Simulation summary

Compound	Theory	Remark	Reaction energy (each species adsorbed separately) [eV]
dissociation of adsorbed AlF into adsorbed Al and F on Mo(321)	r2SCAN+rVV10//rev-vdW-DF2	this method puts whole depositions too far uphill	-0.31